Calculated properties

When Pt₆Ag₃AuCu₄ in P1 is calculated with r2SCAN, the mean distance from Au to its 12 nearest neighbours is 2.788 Å.